First-principles data

Compound  Symmetry  System  Theory  net spin magnetisation per cell [μB]  Largest local magnetic moment (spin contribution) [μB]
SiO$_{2}$  P1, no. 1  Fe$_{i}^{0}$ center, calculated in a cell of 48 atoms  BEEF-vdW  4  3.406
kononovite (NaMgSO$_{4}$F)  -  V$_{F}^{0}$ center, calculated in a cell of 32 atoms  PBEsol  1  0.057
GeSe2  I-42d  Mn substituting for Ge, 1 in 16  BEEF-vdW  2.998  3.144
GeFCl  P1, no. 1  V$_{Cl}^{0}$ center (2-fold site), calculated in a cell of 36 atoms  rVV10  1  0.117